Relaxed structures from a DFT study of Na on Zn's site at the perfect screw dislocation in ZnSe (F-43m)

They can include metastable forms and reference structures, such as a clean host or a free molecule. Learned potentials proposed many of the starting structures, and made any amorphous part.

The defect in the dipole's cell (NaSe288Zn287, charge +1), relaxed in r2SCAN:
576
Lattice="21.2817 -19.6264 2.0022 20.5827 19.6264 -2.0039 0 0 16.0278" pbc="T T T"
Se 13.781 9.367 -0.859
Zn 30.056 10.231 -0.931
Zn 27.727 7.009 -0.688
Se 27.726 9.457 -0.718
Zn 16.101 10.172 -0.689
Se 16.095 12.626 -0.719
Se 20.76 9.393 -0.576
Zn 23.072 10.231 -0.584
Se 23.064 12.687 -0.551
Zn 18.404 13.456 -0.576
Zn 25.378 13.517 -0.617
Se 18.463 6.097 -0.532
Se 25.423 6.172 -0.516
Zn 20.771 6.938 -0.485
Se 18.388 15.908 -0.449
Zn 20.687 16.752 -0.382
Se 23.152 2.873 -0.255
Zn 18.492 3.642 -0.333
Zn 25.445 3.726 -0.328
Se 20.606 19.2 -0.115
Se 20.956 -0.429 0.068
Zn 16.351 0.352 0.061
Zn 23.237 0.432 0.076
Se 14.087 -0.505 0.161
Se 27.776 -0.396 0.172
Zn 21.031 -2.878 0.327
Se 5.661 2.922 0.315
Se 25.684 -3.652 0.413
Zn 14.104 -2.928 0.547
Zn 28.014 -2.861 0.514
Zn 35.889 3.613 0.502
Zn 7.929 3.803 0.588
Se 7.965 6.231 0.712
Se 30.4 -6.915 0.768
Se 32.69 -3.594 0.807
Se 33.6 2.868 0.817
Zn 11.801 -6.172 0.922
Zn 32.714 -6.056 0.945
Se 11.8 -3.732 0.943
Se 10.293 9.409 0.931
Zn 31.247 6.94 0.955
Zn 10.309 6.951 1.045
Se 31.229 9.399 1.04
Zn 12.612 10.218 1.106
Se 9.467 -6.939 1.176
Zn 35.026 -2.847 1.328
Se 12.679 2.733 1.312
Se 14.966 6.064 1.322
Se 28.905 6.221 1.305
Se 17.272 9.357 1.331
Zn 26.56 10.263 1.307
Zn 14.921 13.437 1.269
Zn 7.101 -2.856 1.436
Zn 17.278 6.899 1.446
Se 24.245 9.432 1.415
Zn 19.584 10.193 1.419
Se 19.578 12.648 1.427
Se 26.557 12.719 1.365
Se 4.774 -3.649 1.54
Zn 14.98 3.594 1.521
Zn 28.887 3.791 1.49
Se 21.948 6.138 1.532
Zn 24.255 6.979 1.487
Zn 21.887 13.486 1.461
Se 21.863 15.941 1.603
Se 19.684 2.836 1.704
Se 26.613 2.914 1.702
Zn 21.981 3.688 1.729
Se 6.89 -0.378 1.824
Se 35.142 -0.48 1.887
Zn 2.3 0.438 1.906
Zn 37.356 0.358 1.936
Zn 19.803 0.394 2.05
Se 17.523 -0.463 2.088
Se 24.404 -0.392 2.113
Zn 12.786 0.294 2.066
Zn 26.669 0.494 2.151
Se 20.015 -16.795 2.282
Zn 22.304 -15.935 2.267
Se 22.209 -3.681 2.349
Zn 8.991 0.637 2.256
Zn 4.486 3.747 2.331
Zn 17.567 -2.912 2.369
Zn 24.514 -2.844 2.39
Se 37.147 2.795 2.424
Se 22.287 -13.485 2.451
Zn 17.639 -12.719 2.529
Zn 24.587 -12.633 2.507
Zn 19.937 -9.428 2.542
Se 19.928 -6.974 2.516
Zn 22.233 -6.134 2.496
Se 15.274 -3.755 2.542
Se 17.63 -10.264 2.621
Se 24.589 -10.183 2.56
Se 26.903 -6.893 2.597
Zn 15.282 -6.201 2.648
Se 29.239 -3.619 2.558
Se 31.73 -0.397 2.609
Se 9.141 3.011 2.617
Se 15.334 -13.542 2.667
Zn 26.9 -9.345 2.676
Zn 29.229 -6.08 2.736
Zn 12.974 -9.452 2.832
Zn 31.584 -2.805 2.849
Zn 32.477 3.723 2.834
Se 12.968 -7.002 2.898
Se 32.408 6.164 2.946
Se 33.878 -6.95 2.988
Zn 10.647 -2.855 2.974
Se 11.476 6.096 3.095
Se 13.779 9.365 3.142
Zn 30.057 10.232 3.081
Zn 8.3 -6.097 3.217
Se 10.781 -0.453 3.222
Zn 11.52 3.635 3.218
Se 36.206 -3.744 3.349
Zn 13.799 6.905 3.288
Zn 27.735 7.003 3.338
Se 27.729 9.453 3.296
Zn 16.099 10.165 3.317
Se 16.096 12.62 3.286
Se 8.305 -3.632 3.382
Se 20.758 9.394 3.429
Zn 23.07 10.232 3.422
Zn 18.406 13.447 3.431
Zn 25.377 13.518 3.39
Se 30.113 3.022 3.466
Se 18.461 6.098 3.472
Se 25.425 6.176 3.496
Zn 20.769 6.94 3.52
Se 23.063 12.687 3.454
Zn 38.499 -2.911 3.567
Zn 3.586 -2.848 3.575
Se 16.192 2.79 3.579
Se 18.391 15.899 3.562
Zn 20.69 16.746 3.627
Zn 18.49 3.644 3.671
Zn 25.45 3.732 3.699
Zn 33.767 0.322 3.806
Zn 30.014 0.635 3.793
Se 23.158 2.875 3.756
Se 38.512 -0.47 3.91
Se 3.461 -0.396 3.881
Zn 40.772 0.404 3.939
Zn 5.717 0.5 3.877
Se 20.623 19.193 3.92
Se 20.975 -0.422 4.079
Zn 16.347 0.353 4.066
Zn 23.264 0.434 4.098
Se 23.487 -16.748 4.248
Se 14.085 -0.505 4.167
Se 27.883 -0.367 4.174
Zn 18.845 -15.971 4.325
Zn 21.038 -2.872 4.335
Se 5.66 2.921 4.322
Se 18.74 -3.718 4.382
Se 25.714 -3.635 4.417
Se 18.819 -13.52 4.511
Se 25.763 -13.437 4.511
Zn 21.121 -12.676 4.468
Se 21.112 -10.223 4.541
Se 23.415 -6.927 4.509
Zn 18.76 -6.17 4.519
Zn 28.046 -2.842 4.519
Zn 35.906 3.577 4.476
Zn 16.462 -9.457 4.641
Zn 23.419 -9.38 4.558
Se 16.454 -7.006 4.642
Zn 25.726 -6.091 4.579
Zn 14.103 -2.927 4.555
Zn 7.928 3.801 4.595
Zn 14.162 -12.719 4.701
Zn 28.065 -12.597 4.698
Se 28.071 -10.153 4.7
Se 33.611 2.724 4.72
Se 7.962 6.228 4.719
Se 14.146 -10.265 4.813
Se 30.395 -6.926 4.776
Zn 30.402 -9.38 4.902
Zn 11.8 -6.171 4.931
Se 32.731 -3.7 4.89
Se 10.291 9.399 4.938
Zn 32.725 -6.141 4.982
Se 11.799 -3.731 4.951
Zn 31.227 6.959 4.991
Zn 10.306 6.944 5.053
Se 31.223 9.41 5.061
Zn 12.617 10.186 5.124
Se 9.466 -6.937 5.185
Zn 35.038 -2.92 5.34
Se 12.677 2.731 5.318
Se 14.964 6.061 5.327
Se 28.906 6.187 5.327
Se 17.271 9.35 5.336
Zn 26.558 10.263 5.316
Zn 14.926 13.423 5.279
Zn 7.101 -2.856 5.444
Se 24.242 9.434 5.422
Zn 19.582 10.188 5.425
Se 19.577 12.644 5.435
Se 26.555 12.719 5.372
Se 4.773 -3.648 5.547
Zn 14.978 3.592 5.527
Zn 28.919 3.739 5.527
Se 21.942 6.14 5.538
Zn 17.277 6.893 5.452
Zn 24.249 6.982 5.495
Zn 21.887 13.482 5.469
Se 21.864 15.936 5.612
Se 19.678 2.838 5.708
Se 26.625 2.906 5.716
Zn 21.975 3.69 5.732
Se 35.042 -0.503 5.753
Se 6.886 -0.379 5.832
Zn 2.312 0.438 5.925
Zn 37.298 0.356 5.906
Zn 19.797 0.395 6.049
Se 17.518 -0.463 6.092
Se 24.462 -0.383 6.121
Zn 12.784 0.292 6.073
Zn 26.76 0.485 6.172
Se 20.037 -16.786 6.294
Zn 22.323 -15.925 6.278
Zn 8.988 0.634 6.265
Zn 4.488 3.746 6.341
Se 22.218 -3.677 6.353
Zn 17.565 -2.912 6.374
Zn 24.525 -2.835 6.39
Se 37.13 2.781 6.424
Se 22.294 -13.478 6.461
Zn 17.629 -12.733 6.535
Zn 24.593 -12.629 6.516
Zn 19.934 -9.431 6.549
Se 19.931 -6.975 6.522
Zn 22.237 -6.131 6.501
Se 15.273 -3.756 6.549
Se 17.627 -10.275 6.628
Se 24.591 -10.179 6.568
Se 26.904 -6.893 6.604
Se 29.238 -3.622 6.571
Se 31.652 -0.396 6.596
Se 9.139 3.008 6.625
Se 15.322 -13.577 6.666
Zn 26.901 -9.343 6.684
Zn 15.282 -6.201 6.657
Zn 29.229 -6.079 6.743
Zn 12.972 -9.451 6.845
Zn 32.412 3.611 6.843
Se 12.967 -7.001 6.907
Zn 31.584 -2.797 6.852
Se 32.408 6.075 6.925
Se 33.889 -6.989 7.019
Zn 10.646 -2.856 6.982
Se 11.475 6.09 7.103
Zn 30.049 10.235 7.097
Zn 8.299 -6.098 7.226
Se 10.779 -0.454 7.23
Zn 11.518 3.63 7.226
Se 13.782 9.349 7.159
Zn 13.8 6.892 7.3
Zn 27.728 6.996 7.338
Se 27.724 9.447 7.302
Zn 16.102 10.153 7.325
Se 16.101 12.603 7.292
Se 36.206 -3.757 7.36
Se 8.304 -3.633 7.389
Se 20.755 9.393 7.437
Zn 23.067 10.231 7.43
Zn 18.406 13.443 7.44
Zn 25.375 13.518 7.397
Se 30.108 2.873 7.502
Se 18.457 6.097 7.48
Se 25.417 6.173 7.5
Zn 20.765 6.939 7.528
Se 23.062 12.686 7.463
Zn 3.586 -2.851 7.583
Zn 38.499 -2.92 7.577
Se 16.189 2.789 7.587
Se 18.39 15.895 7.57
Zn 20.687 16.743 7.635
Zn 33.706 0.288 7.749
Zn 18.487 3.643 7.678
Zn 25.443 3.726 7.7
Se 23.149 2.873 7.755
Se 38.447 -0.477 7.894
Se 3.464 -0.4 7.898
Zn 40.722 0.39 7.944
Zn 5.718 0.498 7.889
Se 20.596 19.189 7.921
Se 20.965 -0.427 8.073
Zn 16.345 0.352 8.072
Zn 23.252 0.429 8.072
Se 14.083 -0.507 8.174
Se 27.935 -0.369 8.216
Se 23.49 -16.75 8.261
Zn 18.838 -15.985 8.328
Zn 21.032 -2.877 8.334
Zn 30.234 0.454 8.277
Se 5.658 2.919 8.333
Se 18.735 -3.725 8.385
Se 25.701 -3.644 8.421
Se 18.81 -13.533 8.517
Se 25.762 -13.439 8.52
Zn 21.113 -12.683 8.474
Se 21.105 -10.231 8.548
Se 23.408 -6.933 8.516
Zn 18.754 -6.178 8.524
Zn 28.021 -2.829 8.52
Zn 35.895 3.567 8.482
Zn 16.452 -9.472 8.646
Zn 23.412 -9.387 8.565
Se 16.449 -7.019 8.648
Zn 25.72 -6.098 8.584
Zn 14.102 -2.929 8.562
Zn 7.927 3.798 8.604
Zn 14.149 -12.753 8.702
Zn 28.064 -12.601 8.706
Se 28.069 -10.158 8.708
Se 33.612 2.694 8.716
Se 7.96 6.224 8.727
Se 14.138 -10.294 8.816
Se 30.389 -6.935 8.784
Zn 30.4 -9.389 8.909
Zn 11.799 -6.173 8.941
Se 32.722 -3.716 8.887
Se 10.289 9.393 8.944
Zn 32.717 -6.158 8.992
Se 11.797 -3.733 8.959
Zn 31.229 6.917 8.968
Zn 10.306 6.939 9.061
Se 31.223 9.378 9.058
Zn 12.613 10.181 9.134
Se 9.463 -6.936 9.196
Se 12.677 2.73 9.327
Se 14.964 6.06 9.341
Se 28.901 6.171 9.32
Zn 26.552 10.265 9.318
Zn 14.927 13.401 9.282
Zn 35.025 -2.946 9.352
Se 17.27 9.351 9.351
Se 24.239 9.432 9.429
Zn 19.581 10.188 9.436
Se 19.576 12.643 9.446
Se 26.553 12.72 9.378
Zn 7.101 -2.857 9.451
Zn 14.979 3.591 9.537
Zn 28.915 3.722 9.49
Se 21.939 6.136 9.544
Zn 17.277 6.894 9.463
Zn 24.246 6.978 9.5
Zn 21.885 13.482 9.477
Se 4.774 -3.649 9.555
Se 21.863 15.936 9.62
Se 34.984 -0.52 9.697
Se 19.676 2.834 9.714
Se 26.61 2.897 9.711
Zn 21.973 3.685 9.736
Se 6.891 -0.379 9.841
Zn 37.252 0.335 9.916
Zn 2.291 0.432 9.931
Zn 19.794 0.39 10.048
Se 17.515 -0.468 10.096
Se 24.402 -0.399 10.108
Zn 12.786 0.292 10.082
Zn 26.682 0.462 10.122
Se 20.019 -16.798 10.302
Zn 22.309 -15.937 10.286
Zn 8.991 0.636 10.274
Zn 4.478 3.74 10.349
Se 22.198 -3.689 10.357
Zn 17.563 -2.917 10.38
Zn 24.5 -2.848 10.387
Se 37.11 2.765 10.432
Se 22.284 -13.489 10.467
Zn 17.621 -12.744 10.542
Zn 24.584 -12.639 10.523
Se 19.92 -6.985 10.529
Zn 22.226 -6.143 10.506
Se 31.535 -0.363 10.47
Se 17.618 -10.286 10.634
Se 24.583 -10.189 10.575
Zn 19.925 -9.44 10.556
Se 26.892 -6.904 10.611
Se 15.271 -3.763 10.555
Se 29.2 -3.639 10.573
Se 9.14 3.009 10.633
Se 15.314 -13.59 10.672
Zn 26.894 -9.355 10.692
Zn 15.278 -6.209 10.662
Zn 12.967 -9.467 10.847
Zn 29.217 -6.097 10.751
Zn 31.524 -2.803 10.798
Zn 32.389 3.6 10.846
Se 12.964 -7.015 10.912
Se 32.401 6.063 10.924
Se 33.885 -6.996 11.028
Zn 10.646 -2.856 10.99
Se 11.476 6.093 11.112
Zn 30.053 10.224 11.091
Zn 8.296 -6.096 11.235
Se 10.781 -0.455 11.238
Zn 11.521 3.633 11.235
Se 13.781 9.358 11.172
Se 36.211 -3.787 11.348
Zn 13.8 6.9 11.31
Zn 27.722 7.004 11.322
Se 27.723 9.452 11.3
Zn 16.1 10.165 11.338
Se 16.095 12.617 11.312
Se 8.304 -3.632 11.398
Se 20.757 9.391 11.446
Zn 23.068 10.231 11.437
Zn 18.403 13.449 11.448
Zn 25.375 13.518 11.404
Se 30.072 2.87 11.492
Se 18.459 6.095 11.489
Se 25.417 6.168 11.503
Zn 20.767 6.937 11.536
Se 23.062 12.686 11.471
Zn 3.584 -2.851 11.591
Zn 38.493 -2.918 11.581
Se 16.192 2.787 11.595
Se 18.383 15.9 11.578
Zn 20.682 16.743 11.641
Zn 33.696 0.278 11.72
Zn 18.489 3.641 11.686
Zn 25.442 3.719 11.697
Se 23.146 2.871 11.762
Se 38.415 -0.481 11.9
Se 3.461 -0.4 11.898
Zn 40.691 0.381 11.949
Zn 5.716 0.498 11.893
Se 20.599 19.191 11.914
Se 20.949 -0.433 12.08
Zn 16.348 0.35 12.079
Zn 23.23 0.427 12.074
Se 14.085 -0.508 12.181
Se 27.805 -0.397 12.171
Zn 30.077 0.433 12.172
Se 23.478 -16.755 12.27
Zn 18.82 -15.998 12.339
Zn 21.027 -2.883 12.343
Se 5.659 2.92 12.338
Se 18.73 -3.73 12.394
Se 25.663 -3.665 12.423
Se 18.799 -13.544 12.525
Se 25.757 -13.445 12.527
Zn 21.102 -12.694 12.481
Se 23.393 -6.947 12.522
Zn 18.749 -6.183 12.531
Zn 27.973 -2.846 12.513
Zn 35.884 3.558 12.496
Se 21.096 -10.241 12.555
Zn 23.403 -9.399 12.572
Zn 25.703 -6.116 12.589
Zn 14.102 -2.931 12.567
Zn 7.927 3.801 12.611
Zn 14.143 -12.764 12.709
Zn 28.059 -12.606 12.712
Se 28.065 -10.164 12.715
Zn 16.447 -9.478 12.653
Se 16.445 -7.024 12.655
Se 33.596 2.681 12.717
Se 7.962 6.229 12.734
Se 14.134 -10.303 12.822
Se 30.381 -6.943 12.789
Se 32.697 -3.692 12.846
Zn 30.397 -9.395 12.914
Zn 11.799 -6.176 12.944
Zn 32.701 -6.134 12.981
Se 11.798 -3.736 12.964
Zn 31.236 6.928 12.967
Se 10.291 9.405 12.953
Zn 10.307 6.949 13.068
Se 31.226 9.386 13.06
Zn 12.611 10.213 13.138
Se 9.465 -6.944 13.198
Zn 35.033 -2.929 13.305
Se 12.68 2.731 13.334
Se 14.966 6.062 13.347
Se 28.896 6.213 13.313
Zn 26.556 10.264 13.323
Zn 14.92 13.452 13.295
Zn 28.894 3.782 13.45
Se 17.273 9.353 13.358
Se 24.243 9.431 13.435
Zn 19.584 10.191 13.443
Se 26.555 12.719 13.384
Zn 7.101 -2.855 13.458
Zn 14.981 3.592 13.545
Zn 17.279 6.896 13.47
Zn 24.251 6.978 13.505
Se 19.577 12.646 13.452
Zn 21.886 13.484 13.484
Se 4.774 -3.649 13.561
Se 21.944 6.136 13.552
Se 21.863 15.939 13.625
Se 34.903 -0.571 13.672
Se 19.679 2.834 13.723
Se 26.612 2.897 13.716
Zn 21.976 3.685 13.745
Se 6.892 -0.378 13.846
Zn 37.14 0.308 13.912
Zn 2.293 0.433 13.932
Se 17.517 -0.467 14.107
Se 24.368 -0.406 14.119
Zn 12.788 0.292 14.088
Zn 19.796 0.391 14.063
Zn 26.632 0.456 14.115
Se 31.283 -0.408 14.197
Se 20.002 -16.805 14.313
Zn 22.293 -15.945 14.295
Zn 8.993 0.637 14.278
Se 22.195 -3.693 14.369
Zn 17.563 -2.916 14.388
Zn 24.499 -2.856 14.403
Zn 4.482 3.744 14.353
Se 22.277 -13.495 14.474
Zn 24.578 -12.646 14.53
Se 19.917 -6.988 14.537
Zn 22.223 -6.146 14.516
Se 37.078 2.757 14.457
Zn 17.615 -12.748 14.551
Se 17.616 -10.289 14.642
Se 24.575 -10.198 14.582
Zn 19.923 -9.443 14.564
Se 26.873 -6.921 14.618
Se 15.271 -3.76 14.562
Se 29.138 -3.684 14.565
Se 9.142 3.01 14.638
Se 15.308 -13.594 14.681
Zn 26.886 -9.368 14.699
Zn 15.279 -6.206 14.668
Zn 31.424 -2.811 14.72
Zn 29.198 -6.133 14.759
Zn 12.971 -9.461 14.851
Se 12.965 -7.01 14.918
Zn 32.482 3.622 14.863
Se 32.411 6.091 14.928
Se 33.88 -6.958 15.026
Zn 10.647 -2.856 14.995
Se 11.477 6.098 15.117
Zn 8.299 -6.098 15.238
Se 10.783 -0.454 15.243
Zn 11.521 3.636 15.24
Zn 13.8 6.907 15.313
Se 36.187 -3.73 15.373
Se 8.305 -3.633 15.403
Se 30.082 3.039 15.472
Zn 38.484 -2.903 15.588
Zn 3.585 -2.85 15.597
Zn 29.798 0.674 15.614
Se 16.195 2.789 15.603
Se 38.425 -0.459 15.874
Se 3.464 -0.398 15.9
Zn 40.704 0.391 15.937
Zn 5.718 0.5 15.897
Na 33.325 0.207 15.962
Se 23.482 -16.753 16.272
Zn 18.789 -16.009 16.349
Se 18.733 -3.725 16.402
Se 18.798 -13.547 16.532
Se 25.762 -13.439 16.533
Zn 21.1 -12.695 16.488
Se 23.4 -6.941 16.531
Zn 18.753 -6.177 16.539
Se 21.099 -10.239 16.562
Zn 23.406 -9.394 16.579
Zn 25.71 -6.106 16.601
Zn 14.153 -12.744 16.719
Zn 28.064 -12.597 16.719
Se 28.074 -10.152 16.722
Zn 16.454 -9.468 16.659
Se 16.449 -7.015 16.662
Se 14.14 -10.285 16.829
Zn 30.407 -9.373 16.923
